{"formula": "bare Mo(110) versus amorphous SiO2 with 4.1 OH per nm²", "case": "initial uptake of HfCl4 after the inhibitor butylphosphonic acid (100 Pa; a full layer wherever it stays), precursor at 10 Pa", "xc": "transition-state theory on r2SCAN+rVV10 (no better than guessing on published processes)", "remark": "this method missed its lab check on sticking probabilities; first steps on ideal surfaces, not a film's selectivity; one patch of a glass that a learned potential made; the slab has a lower form; this approach missed its lab check on selectivity; uptake on Mo(110) is rough; uptake on SiO2 may be too high", "lg of the substrate-to-substrate uptake rate ratio, Mo(110) divided by SiO₂, T = 150 °C": -18.2}